Calculated properties

baddeleyite-type HfO₂, O-site vacancy complexed with F at the O position, charge -1, on the O site with 4 Hf at 2.14 to 2.25 Å and the O site with 3 Hf at 2.04 to 2.14 Å, atom: F with 3 Hf at 2.11 to 2.25 Å and 4 O at 2.52 to 2.73 Å, part of the defect by HSE06 ΔSCF on r2SCAN geometries (remark: such values missed their lab check, which had only other elements) => core-level F 1s binding-energy shift (relative to F on O's site at charge +1) -0.85 eV
amorphous Al2O3 with 7.2 OH per nm², F atom (bonded to Mo; accepting an H bond from O; F-Mo 1.89 Å; one of 4 alike) of intact adsorbed MoF6, coverage 0.90 per nm² by PBEsol ΔSCF on r2SCAN+rVV10 geometries (remark: not checked against measurements; one small patch, and a learned potential made the glass; the surface is metastable, as it has a lower form; includes a rearrangement of the slab; at best metastable, as a reacted form is lower; a bond of the surface opens) => core-level F 1s binding-energy shift (relative to F bonded to Mo in gaseous MoF6) -3.06 eV
α-quartz SiO2 (P3221), F on O's site next to Mg on Si's site, charge -1, atom: F with 1 Si at 1.61 Å and 1 Mg at 2.04 Å, part of the defect by PBEsol ΔSCF on r2SCAN geometries (remark: such values missed their lab check, which had only other elements) => core-level F 1s binding-energy shift (relative to F on O's site at charge +1) -3.20 eV